First-principles data

Crystal; Space group; Case; Functional; Remark; Result
the reaction Mo((CH3)3CN)2(N(CH3)2)2* → Mo((CH3)3CN)(N(CH3)2)2* + (CH3)3CN* on Mo(110) precovered with 14.3 Al per nm²; -; 1.75 nm² cell; rev-vdW-DF2; "this method missed its lab check on clean surfaces' barriers; the saddle has no imaginary mode on a rigid slab"; "barrier height from the adsorbed reactant to the transition state 0.55 eV; E_a,app (from the gas-phase reactant) -1.52 eV; change in transition-state energy from the clean surface, with both energies relative to the gas 2.69 eV"
wurtzite GaN; P63mc; K on Ga's site, charge -1, spin 1/2, about Cs symmetry, nucleus: Ga with 4 N at 1.94 to 1.98 Å, 4.95 Å from the atom with the most spin; DD-PBE0 on HSE06 geometries; the isotropic part lacks core polarization; "isotropic hyperfine parameter a(⁶⁹Ga) -4.90 MHz; Ga-69 dipolar hyperfine constant A_dip (A∥ = A_iso + 2A_dip) 0.17 MHz"
gaseous Ge(dmamp); -; name: (1-dimethylamino-2-methyl-2-propoxo)germanium; binary-encounter-Bethe (BEB) theory on G0W0 levels//ωB97X-D3(BJ); not checked against measurements; incident electron energy at maximum ionization cross section 70 eV
surface reaction SiH2I2(ads) → SiH2I(ads) + I(ads) on Co/Si-terminated CoSi(100) initially covered with 8.5 Cl adatoms per nm²; -; 1.17 nm² cell; rev-vdW-DF2; "this method missed its lab check on clean surfaces' barriers; the saddle has no imaginary mode on a rigid slab; the surface itself rearranges; the layer rearranges into a higher form than its reference, and a lower one may exist; the barrier may be too low, as DFT didn't follow the whole path"; E_a,app (from the gas-phase reactant) 1.88 eV
hydroxylated (0001) surface of α-Al2O3 with a bridging OH density of 15.3 nm⁻²; -; "reaction O-AlEt2* + H2O2 → O-AlEt(OEt)* + H2O (oxidant's insertion; following O-H* + AlEt3 → O-AlEt2* + C2H6; the grafted Al is bonded to one O and one OH of the surface), 1.37 nm² cell"; r2SCAN+rVV10; -; "q_Bader of the reacting Al atom at the TS 2.51 e; q_Bader of the reacting C atom at the TS -0.47 e; q_Bader of the reacting H atom at the TS 0.61 e"
3C-silicon carbide; F-43m, #216; point defect Cu_C, neutral, 3 unpaired electrons; r2SCAN + T-matrix; "not checked against measurements; leaves out scattering by the defect's spin or reorientation"; lowest-lying phonon scattering resonance frequency, phase-shift derived, sharp or broad 4.2 THz
Ga-Zn-O in the amorphous phase (Ga:Zn at. ratio 1:5); -; Zn atom (bonded to 4 O at 1.94 to 2.07 Å) (the lower in coupling of 2 such), defect-free, quenched sample 4; r2SCAN; "such values missed their lab check; a learned potential made the glass"; "C_Q (e²qQ/h) of ⁶⁷Zn 13.4 MHz; quadrupolar asymmetry parameter η_Q 0.84"
t-phase ZrO2 (space group P42/nmc); -; clamped to the polar phase's (011) plane at +2% biaxial strain, in its own lowest orientation; HSE06 on r2SCAN+rVV10 geometries; not checked against measurements; calculated band gap 5.7 eV
H-occupied O vacancy in amorphous In-Mg oxide with In:Mg = 5:1; -; mean over sites; HSE06 (relaxed in HSE06) + transition-state theory with r2SCAN prefactors; "a learned potential made the glass; not checked against measurements; in r2SCAN it would probably ionise first at some sites"; "log10 rate constant (s⁻¹) at 100 °C for M–H → M′–H transfer over the lowest barrier, q = +1 -3.9; log10 rate constant (s⁻¹) at 250 °C for M–H → M′–H transfer over the lowest barrier, q = +1 0.9; log10 rate constant (s⁻¹) at 400 °C for M–H → M′–H transfer over the lowest barrier, q = +1 3.5"
Cu-for-Si substitution at the CSL interface of tetragonal WSi2(110) and WC-type TaN(0001) (Ta-terminated); -; one solute atom per 0.71 nm², matched at 4:9 surface cells, rotated by 0.2°, TaN strained by 3.1% and 2.3%; RPBE; "the same calculation in r2SCAN missed its lab check; an idealized interface, with no sites tried inside the TaN; the conductor would break within itself first"; Rice-Wang change in cleavage work per impurity atom (negative when embrittling), impurity left on the WSi2 side of the cleaved interface 0.08 eV
WF6 on an initially clean (110) surface of GaSb; -; coverage 0.63 per nm², intact; r2SCAN+rVV10; the gap nearly closes, so it's sensitive to the cell and method; "net Bader charge of the adsorbate -0.26 e; E_vac(after adsorption) − E_vac(before adsorption) 0.10 eV"
hydroxylated m-HfO2(-111) with terminal and bridging OH coverages of 2.3 and 2.3 nm⁻²; -; "C atom (in C12H30N4W; bonded to 3 H and C; 2.4 Å above the adsorbate-free surface's top heavy atom; one of 3 alike) of reacted W(NtBu)2(NMe2)2 (turned into C12H31N4OW (with OH from the slab, on Hf and O)), coverage 0.57 per nm²"; PBEsol ΔSCF on r2SCAN+rVV10 geometries; "not checked against measurements; other products may be lower"; core-level C 1s binding-energy shift (relative to C bonded to 3 H and C in gaseous W(NtBu)2(NMe2)2) -0.59 eV
Ir(acac)3* ⟶ Ir(CH3C(O)CC(CH3)O)(acac)2* + H* over Ir(211) at a precoverage of 5.5 O nm⁻²; -; 1.82 nm² cell, acac: acetylacetonate; r2SCAN+rVV10//rev-vdW-DF2; "the same calculation in rev-vdW-DF2 missed its lab check on clean surfaces' barriers; the layer rearranges into a higher form than its reference, and a lower one may exist; the search may have missed a lower arrangement of the layer; any barrier to entering the layer is left out"; E_a,app (from the gas-phase reactant) -1.60 eV
gaseous NbCl4(NEtMe); -; name: tetrachloro(ethylmethylamido)niobium; G0W0@ωB97X-D3(BJ)//ωB97X-D3(BJ); not checked against measurements; "binding energy of occupied level 7, counted from the highest, with levels of like energy grouped 13.3 eV; binding energy of occupied level 8, counted from the highest, with levels of like energy grouped 13.6 eV; binding energy of occupied level 9, counted from the highest, with levels of like energy grouped 13.7 eV; binding energy of occupied level 10, counted from the highest, with levels of like energy grouped 13.9 eV; binding energy of occupied level 11, counted from the highest, with levels of like energy grouped 14.0 eV; binding energy of occupied level 12, counted from the highest, with levels of like energy grouped 14.9 eV"
Ni substituting for Si at the coincidence interface of Si-terminated CoSi2(111) with β-Si3N4(0001); -; substituting on the most open Si site, one solute atom per 0.49 nm², matched at 4:1 surface cells, rotated by 0°, Si3N4 strained by -1.2% and -1.2%; r2SCAN; "not checked against measurements; an idealized interface, with no sites tried inside the Si3N4; depends on the coverage, as the cell is narrow"; bulk-to-segregation-site energy difference for the solute, substitutional in bulk CoSi2 as reference (negative = exothermic segregation) -0.29 eV
a-InGaZnO4 at a low density of 5.53 g/cm³; -; "O atom (of a hydroxyl; neighbours Ga at 1.95 Å (which has 4 O), Zn at 1.98 Å (4 O); H at 1.002 Å; 1.0 Å from the defect) at interstitial H (charge +1; as a hydroxyl; nearest metals Ga at 2.3 Å, Zn at 2.3 Å, Zn at 2.7 Å, Ga at 2.8 Å and In at 3.0 Å)"; HSE06 ΔSCF on r2SCAN geometries; "a learned potential made the glass; without the cell's charged background, about 0.2 eV higher per unit of positive charge"; O 1s binding energy relative to the average for oxygen in the defect-free film 1.27 eV